* trigonal SnW2MoS8 (P3m1), ε_[11-20] = -3%, uniaxial: PBE+D3(BJ) electronic density of states near the Fermi level (within about 0.4 eV) 0.097 states/eV per atom, ΔE vs. the undeformed cell 10.59 meV/atom, axial stress under uniaxial loading (tensile positive) -6.078 GPa